insertion channel of the gas-phase SiF<sub>2</sub> + MoO<sub>2</sub>I<sub>2</sub> reaction leading to MoO<sub>2</sub>(SiF<sub>2</sub>I)I
functional: ωB97X-D3(BJ)
remark: a species has a lower, rearranged form
Mo Hirshfeld charge (product): 0.71 e
Si Hirshfeld charge (product): 0.31 e

wz-AlN:Li,Si with 2.08% Li and 4.17% Si as percentages of all cation sites, single-domain, fully relaxed Al<sub>45</sub>Si<sub>2</sub>LiN<sub>48</sub> supercell, one special quasi-random structure
functional: r²SCAN+rVV10
remark: not checked against measurements
elastic constant C<sub>11</sub>: 401 GPa
elastic constant C<sub>12</sub>: 137 GPa
elastic constant C<sub>13</sub>: 106 GPa
elastic constant C<sub>33</sub>: 375 GPa
elastic constant C<sub>44</sub>: 121 GPa